DFT results

Pt(CH2CHCH2)2 adsorbed on Si-terminated PtSi(011) (axes b < a < c) precovered with 3.8 CH2CHCH2 per nm² (1.58 nm² cell) was studied in optB88-vdW//rev-vdW-DF2 (remark: the same calculation in rev-vdW-DF2 missed its lab check on clean surfaces; the layer rearranges into a higher form than its reference, and a lower one may exist), where its ΔE_ads (negative for stable adsorption) equals -2.79 eV and its E_ads − E_ads(clean surface), positive if weaker equals 1.15 eV. Zn on Al's site near the interface of amorphous Al2O3 on amorphous InGaZn4O7 (1.9 Å into the amorphous Al2O3 from interface 2, at a site bonded to 5 O) was studied in HISS (remark: one site in one model; a metastable level in HSE06; the glass itself may hold the carrier; not converged with the cell's size; the same calculation in HSE06 missed its lab check), where its trap energy ET − EV for the 0/-1 transition, with respect to the a-InGaZn4O7 valence band equals 0.91 eV. Within HSE, Gd on Ge's site in rutile GeO2 (space group P42/mnm) (remark: a further charge may be stable; not checked against measurements) is found to have a maximum stable charge state of 1 e and a lowest charge state that is stable of -1 e. Within r2SCAN+rVV10, one He atom on free-standing monolayer 1H-MoS2 with a vacancy of one Mo and all its six S neighbours (translocation transition state) is found to have a highest harmonic wavenumber of the guest with the sheet frozen of 231 1/cm and a 2nd highest guest harmonic frequency in the rigid-sheet approximation of 223 1/cm. An N atom (bonded to H and 2 C) of intact adsorbed pyrrole on bare (100)-oriented germanium surface with asymmetric dimers in a primitive (2×2) pattern (surface coverage 0.78 nm⁻²) was studied in r2SCAN on r2SCAN+rVV10 geometries, where its ground-state partial charge on N from Bader analysis equals -1.34 e. Al(CH3)2Cl adspecies on the Al termination of NiAl(100) was studied in RPBE//rev-vdW-DF2 (remark: the same calculation in rev-vdW-DF2 missed its lab check on binding energies), where its harmonic Gibbs free energy of adsorption at 10 Pa and 200 °C equals 0.29 eV, its harmonic Gibbs free energy of adsorption at 10 Pa and 300 °C equals 0.56 eV and its harmonic Gibbs free energy of adsorption at 10 Pa and 400 °C equals 0.83 eV. Within LC-ωPBE-D3(BJ)/SMD//B3LYP-D4, the oxidative attack of aqueous H2O2, together with NH3, on the Ge–Si bond of the SiGe model cluster Ge(SiH3)3-SiH3 (+3 explicit H2O, [preassociated etchant] = 1 M, stepwise oxidation) (remark: this method missed its lab check; the change with temperature is unreliable; ωB97M-V's barriers for Ge and SiGe are far above those from measured etch rates) is found to have a per-bond log10 TST rate (rate in s⁻¹) for 1 M preassociated etchant at T = 80 °C of -3.8. Within r2SCAN on HSE06 geometries, Ge on the Zr site next to Hf on the Zr site in monoclinic O2Zr (charge +1, spin 1/2, about C1 symmetry, nucleus: O with 3 Zr at 2.15 to 2.27 Å and 1 Hf at 2.26 Å, 2.52 Å from the atom with the most spin) is found to have a ¹⁷O CQ of -0.67 MHz and a Voronoi atomic spin population ρ of 0.025 electrons.